crystal  case  method  remark  electron affinity χ [eV]
Sb4S3Se3  two-dimensional structure  PBE+D3  doubtful  4.6
Cr4S3OBr4  two-dimensional structure, under an in-plane biaxial strain of +2%  PBEsol  doubtful  5.4
GeScSbTe4  sheet  PBEsol  doubtful  3.5
SnS  sheet, +1.6% uniaxial strain along a shortest lattice vector  PBEsol  doubtful: the k-points may have missed a band edge, or a crossing of bands  3.3
GeSb2Se4  two-dimensional structure  PBE0@PBE  doubtful  4.4
HfZrTe2Se2  two-dimensional structure  HSE06  doubtful: the step to a band edge, which was taken from another method's bands, may not hold here  4.7
WMoS3Se  two-dimensional structure, -1.6% in-plane uniaxial strain perpendicular to the shortest lattice vector  PBEsol  doubtful  4.1
BiSbTe3  two-dimensional structure  PBEsol  -  4.6